Calculated properties

## reaction TiBr4(g) + 7/3 [AlI3]2(g) + 7/2 H2(g) → TiAl(s) + 1/6 AlBr3(g) + 7/2 AlBrI2(g) + 7 HI(g)
ωB97M(2) with measured sublimation enthalpies and rev-vdW-DF2's formation energy of the solid results
remark: the same calculation in ωB97M-V missed its lab check
reaction enthalpy at 298 K: 8.54 eV

## the reaction 1/2 [RhCl(CO)2]2(g) + 1/3 H2(g) → Rh(s) + 2 CO(g) + 2/3 HCl(g) + 1/3 Cl(g)
CCSD(T) with measured sublimation enthalpies results
reaction enthalpy at 298 K: 1.61 eV